Computed values

CdV$_2$O$_6$ (space group C2/m) by SCAN (remark: doubtful: it includes the strain energy of another functional's geometry) => formation energy -2.3 eV/atom